First-principles data

| crystal | functional | remark | result |
|---|---|---|---|
| surface reaction BH$_{3}$_ads → BH$_{2}$_ads + H_ads on single-crystal Mo(321) | harmonic transition-state theory on RPBE//rev-vdW-DF2 | - | log10 of the forward rate constant in s⁻¹ (200 °C) 13.0; log10 of the forward rate constant in s⁻¹ (300 °C) 13.1; log10 of the forward rate constant in s⁻¹ (400 °C) 13.1; log10 of the backward rate constant in s⁻¹ (300 °C, per site at unit coverages) 6.6; log10 of the reaction probability per collision from the gas (300 °C) 0.0 |
| bond scission step Si(CH$_{3}$)(OC(CF$_{3}$)(CHC(CF$_{3}$)(O)))(a) → SiOC(CF$_{3}$)(CHC(CF$_{3}$)(O))(a) + CH$_{3}$(a) on the Ru(0001) facet | harmonic transition-state theory on rev-vdW-DF2 | this method missed its lab check on barriers | log10 of the forward rate constant in s⁻¹ (200 °C) 1.3; log10 of the forward rate constant in s⁻¹ (300 °C) 3.3; log10 of the forward rate constant in s⁻¹ (400 °C) 4.6; log10 of the backward rate constant in s⁻¹ (300 °C, per site at unit coverages) 5.8 |